DFT-r2SCAN gives Mg₂SrLi₂ (011̄5) in R3̄m an electron work function of 3.0 eV.
DFT-r2SCAN gives the (111) surface of Sc3IrC4 in C2/m an electron work function of 2.9 eV.
DFT-r2SCAN predicts that SnNi₄ (0 1 1) in Imma has an electron work function of 4.5 eV.
DFT-r2SCAN predicts that PbZr₃N (0 1 0) in Cmcm has an electron work function of 4.3 eV.
DFT-r2SCAN predicts that Sn₃Zr₅N (213̄0) in P6₃/mcm has an electron work function of 4.4 eV.
DFT-r2SCAN gives Al₃AuHf₂ (123̄2) in R3̄m an electron work function of 4.1 eV.
r2SCAN+rVV10 gives Hf₂ScN₃ (1 3 1) in C2/m an electron work function of 2.0 eV.
DFT-r2SCAN predicts that Au₄Mn (1 2 1) in I4/m has an electron work function of 4.9 eV.